* ordered HfTa0.5Nb0.5C2 [P4/mmm]: DFT-PBE lattice constant a 3.222 Å, lattice parameter c 9.113 Å, mass density 11.91 g/cm³, average nearest-neighbour interatomic distance 2.264 Å
* Ti5C2N3 [C2/m], +1.5% biaxial strain in the (001) plane, other dimensions held: DFT-r2SCAN average nearest-neighbour interatomic distance 2.127 Å, distance from carbon to the closest atom in its first coordination shell 2.110 Å, longest C bond length in the first coordination shell 2.168 Å